Calculated properties

formula; symmetry; case; method; remark; result
Cu2HgSnSeS3; No. 8; Mg dopant on a Cu site; r2SCAN with HSE06 band edges; further charges may be stable; "E(+1/0) - E_VBM 0.61 eV; E_CBM - E(+1/0) 0.01 eV"
RbNa2TmF6; No. 146; H interstitial; r2SCAN with HSE06 band edges; 4f levels left out; "E(+1/−1) - E_VBM 5.93 eV; E_CBM - E(+1/−1) 2.60 eV"
BiTeO4; No. 5; F dopant on an O site, 4c site (0.1, 0.3, 0.36); r2SCAN with HSE06 band edges; -; "E(+1/−1) - E_VBM 2.45 eV; E_CBM - E(+1/−1) 1.29 eV"
La2O2Te; No. 139; O antisite on the Te site; r2SCAN with HSE06 band edges; -; "E(+2/0) - E_VBM 0.59 eV; E_CBM - E(+2/0) 2.18 eV; E(0/−1) - E_VBM 2.48 eV; E_CBM - E(0/−1) 0.30 eV"
As2Se3; No. 2; F dopant on a Se site, 2i position, fractional coordinates 0.32, 0.78, 0.89; HSE06; -; "E(+1/−1) - E_VBM 0.83 eV; E_CBM - E(+1/−1) 1.08 eV"
CaTa2O(P4O13)(P2O7); No. 12; Li dopant on a Ca site; r2SCAN with HSE06 band edges; further charges may be stable; "E(0/−1) - E_VBM 2.02 eV; E_CBM - E(0/−1) 2.79 eV"
Ag2InAlTe4; No. 82; Sn dopant on an In site; HSE06; -; "E(+1/0) - E_VBM 0.97 eV; E_CBM - E(+1/0) 0.56 eV; E(0/−1) - E_VBM 1.29 eV; E_CBM - E(0/−1) 0.23 eV"
4H-SiC; -; N dopant on a C site complexed with a H interstitial; r2SCAN; -; E(+2/0) - E_VBM 0.76 eV